First-principles data

compound & space group & case & functional & phonon-limited resistivity at 77 K by Ziman's formula in r2SCAN, with any correction for spin-orbit coupling [μΩ cm] \\
\hline
rubidium zinc antimonide RbZn2Sb2 & P-3m1, #164 & - & the Boltzmann equation for a metal (r²SCAN, scaled by Ziman's formula, with PBEsol's spin-orbit correction) & 13.70 \\
GeSbTe3 & R3m, #160 & - & the Boltzmann equation for a metal (r²SCAN, scaled by Ziman's formula, with PBEsol's spin-orbit correction) & 13.20 \\
indium(III) antimonide-IV & Cmcm, #63 & - & the Boltzmann equation for a metal (r²SCAN, scaled by Ziman's formula, with PBEsol's spin-orbit correction) & 6.52 \\
Mo5P4Te2 & R3m, #160 & spin-orbit: if heavy & the Boltzmann equation for a metal (r²SCAN, scaled by Ziman's formula, with PBEsol's spin-orbit correction) & 2.83 \\
HfTaN & P4/nmm & - & the Boltzmann equation for a metal (r²SCAN, scaled by Ziman's formula, with PBEsol's spin-orbit correction) & 4.23 \\
Rh3AlBi2 & P63/mcm & spin-orbit: if heavy & the Boltzmann equation for a metal (r²SCAN, scaled by Ziman's formula, with PBEsol's spin-orbit correction) & 7.00 \\
intermetallic LuYAl6 & P4/mmm, #123 & spin-orbit: if heavy & the Boltzmann equation for a metal (r²SCAN, scaled by Ziman's formula, with PBEsol's spin-orbit correction) & 0.86 \\
AlB2-type TaB2 & P6/mmm & spin-orbit: if heavy & the Boltzmann equation for a metal (r²SCAN, scaled by Ziman's formula, with PBEsol's spin-orbit correction) & 2.01 \\